Simulation summary

compound	space group	functional	calculated E_gap [eV]
Ca3YCoHf6Ti5O28	P1	HSE	4.03